Computed values

Task: estimate the SevenNet-0 (machine-learned potential) result for Ta4Co7Rh (P-1, no. 2).
Answer: arithmetic mean of the Voigt and Reuss shear moduli 48.73 GPa, Young's modulus (Voigt–Reuss–Hill average) 135.8 GPa, ω_max(Γ) of the simulation cell 217.2 cm⁻¹, mixing energy relative to TaRh2 and TaCo2 in the C2/m structure 23.41 meV/atom, Poisson's ratio from the Hill-averaged bulk and shear moduli 0.393 and longitudinal sound velocity v_l (polycrystalline) 4.592 km s⁻¹

Q: What does DFT-r2SCAN give for Ag2CdSiTe4 (I-42m)?
A: The effective mass of electrons is 0.09 m_e.